{"formula": "rhombohedral N3O6Rh", "sg": "R-3", "xc": "r²SCAN", "formation energy per atom [eV atom⁻¹]": -0.33}
{"formula": "monoclinic AsScSe2V", "sg": "C2/m", "xc": "r2SCAN+rVV10", "density ρ [g/cm^3]": 5.23, "signed distance to the hull of all other phases (positive above) [meV atom⁻¹]": 80, "cohesive energy [eV atom⁻¹]": 4.79, "DOS(E_F) [per eV per atom]": 0.16}
{"formula": "monoclinic S2Se2ThZr", "sg": "P2/m", "xc": "r2SCAN+rVV10", "magnetization M [μB/atom]": 0.00}
{"formula": "monoclinic Se18Si4V7", "sg": "C2/m", "xc": "r2SCAN+rVV10", "computed band-gap energy [eV]": 0.16}